Computed values

According to rigid-ion Morse (force field), the (0001) surface of hexagonal Gd2O3 in P-3m1 (11.7 Å film) has a γ$_{surf}$ of 0.55 J/m².